Calculated properties

otherwise hydrogen-terminated Si(110) surface, band of the bend of SiH bonded to three Si (4 modes per cell) beside the reacting site before the step SiH2Cl2(g) → SiH2Cl* + Cl* (at two bonded surface atoms (bare Ge and bare Ge)), 1.3 nm² cell | GGA-PBEsol (remark: not checked against measurements) | infrared intensity (per cell, field normal to the surface): 1.5 km/mol
amorphous InGaZnO4 with 6.9 OH per nm², band of the W-F stretch of F bonded to W (one mode per cell) at the reacting site after the step O-WF5* + H2O → O-WF4(OH)* + HF (earlier: WF6 binds at O-H and loses F as HF), 1.2 nm² cell | GGA-PBEsol (remark: not checked against measurements; one small patch, and a learned potential made the glass; the product may have lower forms; rough, from few k-points) | infrared intensity (per cell, summed over both in-plane directions): 300 km/mol
α-cristobalite SiO2(101) with 4.9 single silanols per nm², band of the Si-O stretch of O bonded to Ru and Si (one mode per cell) at the reacting site after the step O-Ru(C5H5)(CO)2* + H2O → O-Ru(OH)(CO)2* + CpH (earlier: RuCpEt(CO)2 binds at O-H and loses Et as C2H6), 1.6 nm² cell | rev-vdW-DF2 (remark: not checked against measurements; the product may have lower forms) | infrared intensity (per cell, field normal to the surface): 140 km/mol
β-phase Si3N4 (0001) surface with areal densities of 6.0 NH2/nm² and 6.0 NH/nm², band of the scissor of NH2 bonded to Hf (2 modes per cell) at the reacting site after the step N-Hf(NH2)(NEtMe)2* + NH3 → N-Hf(NH2)2(NEtMe)* + HNEtMe (earlier: Hf(NEtMe)4 binds at N-H and loses NEtMe as HNEtMe, then NH3 replaces the grafted group's NEtMe with NH2, releasing HNEtMe), 1.5 nm² cell | GGA-PBEsol (remark: not checked against measurements; the product may have lower forms) | infrared intensity (per cell, field normal to the surface): 26 km/mol